r²SCAN predicts that BaMnPdAs2 (P4/mmm) has a volume of 23.1 Å³ per atom.
HSE06+D3 gives Hg2AsBr (Pmma) a volume of 29.9 Å³ per atom.
r2SCAN+rVV10 gives Cs2Rh3Nb3Te12 (P1) a volume of 34.0 Å³ per atom.
r2SCAN+U gives Na2NiFe2O5 (P2/m) a volume of 10.3 Å³ per atom.
r2SCAN+D4 predicts that (PHClF)(PClF2) (P1) has a volume of 19.6 Å³ per atom.
r2SCAN+rVV10 gives Tl2SnSe2 (P-3m1) a volume of 29.9 Å³ per atom.
r²SCAN predicts that La2O2(CO3) (Imm2) has a volume of 14.7 Å³ per atom.
r²SCAN gives LaZnAl3 (I4mm) a volume of 20.3 Å³ per atom.
r²SCAN gives MgMn2Cr2O8 (C2/m) a volume of 9.6 Å³ per atom.
r2SCANh predicts that Ca2AlNbO6 (I4/m) has a volume of 11.0 Å³ per atom.
r2SCAN+rVV10 predicts that Ta4W4NiSe (P4/nmm) has a volume of 16.6 Å³ per atom.
PBE predicts that AgCu2CrCl6 (R-3) has a volume of 21.8 Å³ per atom.